Calculated properties

SiO2 on polar GaN surfaces, Ga atom (bonded to 3 N at 1.97 to 2.00 Å and 1 Ga at 2.66 Å; 1.8 Å from the defect's centre; 3.6 Å into the GaN from the interface at the Ga face (0001) of GaN) at an N vacancy (charge -1; 3.9 Å into the GaN from the interface at the Ga face (0001) of GaN) in a stack / DFT-HSE06 (remark: one small model of the interface) / IAO-derived net atomic charge q(Ga) in the ground state 0.58 e
Al2O3 (amorphous) on Ga2O3(-201) (β phase), Ga atom (bonded to 1 H at 1.75 Å and 3 O at 1.79 to 1.83 Å; bonded to the added H; 0.5 Å into the β-Ga2O3 from the interface) at an O vacancy with added 2 H (charge +2; 2.4 Å into the β-Ga2O3 from the interface) in a stack / DFT-HSE06 (remark: one small model of the interface; the glass has partly ordered) / IAO-derived net atomic charge q(Ga) in the ground state 1.07 e
pseudomorphic Al0.25Ga0.75N layer on a GaN(0001) substrate, Ga atom (bonded to 3 N at 1.89 to 1.90 Å; 2.1 Å from the defect's centre; 0.9 Å into the GaN from the interface at the Ga face (0001) of GaN) at an N vacancy with added H (charge +2; 1.4 Å into the GaN from the interface at the Ga face (0001) of GaN) in a stack / DFT-HSE06 (remark: one small model of the interface; the alloy is an ordered stand-in; the passivant doesn't stay bonded at the defect) / IAO-derived net atomic charge q(Ga) in the ground state 0.82 e
Al2O3/Al0.25Ga0.75N(0001), Ga atom (bonded to 1 O at 1.93 Å and 3 N at 1.94 to 1.95 Å; bonded to the added O; 1.6 Å into the Al0.25Ga0.75N from the interface at the N face (000-1) of Al0.25Ga0.75N) at an N dangling bond (backed by three Ga) with O in place of the N (charge 0; 1.2 Å into the Al0.25Ga0.75N from the interface at the N face (000-1) of Al0.25Ga0.75N) in a stack / DFT-HSE06 (remark: one small model of the interface; the glass has partly ordered) / IAO-derived net atomic charge q(Ga) in the ground state 0.92 e